Q: What does RPBE-D3//r2SCAN+rVV10 give for aniline adsorbed on Si(100)-(2×1), with one OH and one H on each dimer, and every OH on the same side of the row (molecular adsorbate, areal density 0.85 nm⁻²) (remark: not checked against measurements)?
A: The Ead (negative values indicate attraction to the surface) is -0.74 eV.

Q: What does transition-state theory on rev-vdW-DF2//r2SCAN+rVV10 give for tricarbonyl(trimethylenemethane)ruthenium adsorbed on a full inhibitor layer of ethanol (bound by EtOH + OH* → C2H5O* + H2O; 5.4 per nm²), less one molecule per cell, on amorphous Al2O3 surface bearing 7.2 OH groups per nm² (slab cell with a surface area of 1.11 nm²) (remark: not checked against measurements; one patch of a glass that a learned potential made; the slab has a lower form; with estimated vibrations)?
A: The Arrhenius activation energy for molecular desorption (250 °C) is 0.68 eV, the common logarithm of k_des in s⁻¹ for the molecularly adsorbed species leaving intact at 150 °C is 10.6 and the common logarithm of k_des in s⁻¹ for the molecularly adsorbed species leaving intact at 250 °C is 12.2.